Calculated properties

| crystal | system | method | remark | result |
|---|---|---|---|---|
| hydroxyl-covered monoclinic HfO2(-111) with OH densities of 2.3 nm⁻² (terminal) and 2.3 nm⁻² (bridging) | B atom (bonded to 3 H, and to O of the surface) of intact adsorbed BH3, coverage 0.76 per nm² | r2SCAN ΔSCF on r2SCAN+rVV10 geometries | not checked against measurements | ΔE_B(B 1s) relative to B bound to 3 H in BH3(g) -3.21 eV; B 1s initial-state shift vs. B bound to 3 H in BH3(g) -0.23 eV; final-state component ΔE_final of the B 1s shift from B bonded to 3 H in BH3 gas -2.98 eV |
| hexagonal BN | B antisite on the N site adjacent to substitutional Be on the B site, at the measured lattice, charge +3, atom: B with 3 N at 1.50 to 1.54 Å and 1 Be at 2.00 Å, part of the defect | PBEsol ΔSCF on r2SCAN geometries | such values missed their lab check, which had only other elements; less sure, as charge may have moved towards the hole | B 1s binding energy shift with respect to the pristine bulk 4.51 eV |
| rocksalt MgO | substitutional B on the Mg site adjacent to substitutional B on the Mg site, charge +2, atom: B with 3 O at 1.38 to 1.41 Å and 3 Mg at 2.40 to 2.43 Å, part of the defect | r2SCAN ΔSCF | such values missed their lab check, which had only other elements | B 1s binding energy minus that of boron substituting for magnesium in charge state +1 0.01 eV; initial-state term of ΔE_B(B 1s) (reference: B on the Mg site, defect charge +1) -0.05 eV; core-hole screening contribution to the B 1s binding-energy shift with respect to substitutional B_Mg with charge +1 0.06 eV |
| beta-Si3N4 | substitutional B on the Si site adjacent to substitutional Hf on the Si site, charge -1, atom: B with 4 N at 1.52 to 1.77 Å, part of the defect | PBEsol ΔSCF on r2SCAN geometries | such values missed their lab check, which had only other elements | B 1s binding energy minus that of boron substituting for silicon in charge state -1 -0.04 eV |